Calculated properties

Task: estimate the LAK on r2SCAN geometries result for a Ga atom (bonded to 4 O at 1.84 to 1.88 Å) in a-InGaZnO4 obtained at a quenching rate of 3 K ps⁻¹ (pristine, quenched model 2) (remark: such values missed their lab check; a learned potential made the glass).
Answer: quadrupole interaction constant C_Q of the ⁷¹Ga nucleus -13.3 MHz